Computed values

| Formula | Case | Functional | Remark | Thermodynamic threshold (T = 0 K) [eV] |
|---|---|---|---|---|
| the gas-phase ion-pair formation e⁻ + Mo(vinyl)F5 → MoF5⁻ + C2H3⁺ + e⁻ | - | PBE0-D3(BJ)//ωB97X-D3(BJ) | not checked against measurements | 6.89 |
| gas-phase reaction e + SnCl₃(OSiH₃) → SnCl₂(OSiH₃) + Cl⁺ + 2e | - | ωB97M-V//ωB97X-D3(BJ) | not checked against measurements | 16.59 |
| gas-phase dissociative ionization e⁻ + Si(OEt)2 → Si(OEt) + OEt⁺ (rearranged) + 2 e⁻ | - | CCSD(T)//ωB97X-D3(BJ) | not checked against measurements | 11.13 |
| dissociative electron attachment to gas-phase BHBr yielding BBr⁻ + H | - | B2GP-PLYP-D3(BJ)//ωB97X-D3(BJ) | not checked against measurements | 2.64 |
| gas-phase ion-pair formation e⁻ + Ru(PhEt)(C4H6) → Ru(C4H6)⁻ + PhEt⁺ + e⁻ | PhEt: ethylbenzene, ligand: butadiene | ωB97M-V//ωB97X-D3(BJ) | not checked against measurements | 11.40 |
| gas-phase dissociative electron attachment e⁻ + Al(Me-amd) → Al + Me-amd⁻ | Me-amd: N,N'-dimethylacetamidinato | B2GP-PLYP-D3(BJ)//ωB97X-D3(BJ) | not checked against measurements | 2.68 |
| the gas-phase dissociative electron attachment e⁻ + TaClBr → TaBr + Cl⁻ | - | r2SCAN-D4//ωB97X-D3(BJ) | not checked against measurements; includes a large, rough spin-orbit shift; a ground state's spin is unsure | 1.91 |
| electron-induced heterolysis of gas-phase Au(C₂H₄) into the Au anion and the C₂H₄ cation | - | r2SCAN-D4//ωB97X-D3(BJ) | not checked against measurements | 8.71 |
| gas-phase dissociative ionization e⁻ + C5Me5H → C9H13⁺ (SMILES CC1=C(C)C(C)=C(C)[CH]1) + CH3 + 2 e⁻ | parent molecule: pentamethylcyclopentadiene | r2SCAN-D4//ωB97X-D3(BJ) | a ground state's spin is unsure | 9.41 |
| gas-phase dissociative electron attachment e⁻ + SiH2Et → SiH2 + C2H5⁻ | - | B2GP-PLYP-D3(BJ)//ωB97X-D3(BJ) | not checked against measurements | 2.96 |
| ionizing collision of an electron with a free PdH molecule yielding Pd + H⁺ + 2e | - | ωB97M-V//ωB97X-D3(BJ) | not checked against measurements | 15.59 |
| gas-phase dissociative electron attachment e⁻ + tBuF → tBu + F⁻ | parent molecule: tert-butyl fluoride | r2SCAN-D4//ωB97X-D3(BJ) | not checked against measurements | 1.46 |
| I⁻ formation from gaseous BeI₂ by electron-induced ion-pair dissociation, leaving BeI⁺ | - | r2SCAN-D4//ωB97X-D3(BJ) | not checked against measurements | 9.25 |
| the gas-phase dissociative ionization e⁻ + PtOCl2 → PtCl2⁺ + O + 2 e⁻ | - | r2SCAN-D4//ωB97X-D3(BJ) | not checked against measurements; a ground state's spin is unsure | 13.38 |
| Cl⁻ formation from gaseous TaF₂Cl₃ by electron-induced ion-pair dissociation, leaving TaF₂Cl₂⁺ | - | CCSD(T)//ωB97X-D3(BJ) | not checked against measurements | 7.84 |
| gas-phase dissociative electron attachment e⁻ + InCpMe → InMe⁻ + Cp | - | B2GP-PLYP-D3(BJ)//ωB97X-D3(BJ) | not checked against measurements | 1.14 |
| the gas-phase dissociative ionization e⁻ + ScOF → ScF⁺ + O + 2 e⁻ | - | B2GP-PLYP-D3(BJ)//ωB97X-D3(BJ) | not checked against measurements | 13.33 |
| gas-phase dissociative ionization e⁻ + Cu(OEt) → Cu + OEt⁺ (rearranged) + 2 e⁻ | - | ωB97M-V//ωB97X-D3(BJ) | not checked against measurements | 8.76 |
| fragmentation of the vapor-phase AlH₃(py) complex on electron capture into a AlH₃⁻ ion and a pyridine molecule | py: pyridine | ωB97M-V//ωB97X-D3(BJ) | not checked against measurements | 0.98 |
| F⁻ formation from gaseous TaF₃Cl₂ by electron-induced ion-pair dissociation, leaving TaF₂Cl₂⁺ | - | CCSD(T)//ωB97X-D3(BJ) | not checked against measurements | 9.76 |
| F⁻ formation from gaseous VF₄ by electron-induced ion-pair dissociation, leaving VF₃⁺ | - | ωB97M-V//ωB97X-D3(BJ) | not checked against measurements; a structure keeps a stray imaginary mode | 11.40 |
| gas-phase reaction e + WFCl → WF + Cl⁺ + 2e | - | PBE0-D3(BJ)//ωB97X-D3(BJ) | not checked against measurements; includes a large, rough spin-orbit shift; a ground state's spin is unsure | 17.55 |
| Cl⁻ production by DEA to gas-phase BCl₂(NH₂) with BCl(NH₂) as the neutral fragment | - | PBE0-D3(BJ)//ωB97X-D3(BJ) | not checked against measurements | 1.58 |
| dissociative electron attachment to gas-phase SiFCl yielding SiF⁻ + Cl | - | CCSD(T)//ωB97X-D3(BJ) | not checked against measurements | 3.79 |